DFT results

| compound | symmetry | case | functional | remark | E_surf [J/m^2] |
|---|---|---|---|---|---|
| Nb2Rh2InSb(110) surface | No. 122 | 4.3-Å-thick slab | WC | doubtful: it includes the strain energy of another functional's geometry | 1.89 |
| CaPt3Si | I4mm | (100) surface, 4.0 Å film | HSE03 | - | 1.35 |
| Pd8Au2Te(110) surface | No. 12 | 11.6-Å-thick slab | hybrid DFT (HSE06) | doubtful: it includes the strain energy of another functional's geometry | 1.30 |
| Ta4Ru(100) surface | No. 87 | 7.2-Å-thick slab | DFT (r2SCAN) | - | 2.96 |
| MgLaCu2Al(100) surface | No. 119 | 4.1-Å-thick slab | DFT (LDA) | doubtful: it includes the strain energy of another functional's geometry | 1.18 |
| BaRh2In5(010) surface | No. 71 | 15.6-Å-thick slab | DFT (r2SCAN) | - | 0.88 |
| RhPt3 | Pm-3m | (111) surface, 6.7 Å film | hybrid DFT (HSE06) | doubtful: it includes the strain energy of another functional's geometry | 1.89 |
| Zr2TiGa2(101) surface | No. 127 | 8.3-Å-thick slab | DFT (r2SCAN) | doubtful | 2.11 |
| Mg2Sn2GeO8(100) surface | No. 12 | 15.0-Å-thick slab | hybrid DFT (HSE06) | - | 0.75 |
| Ti3Al | P63/mmc | (10-11) surface, 10.1 Å film | r2SCAN+D3(BJ)-ATM | - | 2.51 |
| Sr2N2Cl(010) surface | No. 15 | 6.1-Å-thick slab | PET-OMat-S (machine-learned potential) | - | 0.53 |
| La2ZnPtO6(11-20) surface | No. 148 | 11.4-Å-thick slab | DFT (r2SCAN) | - | 1.33 |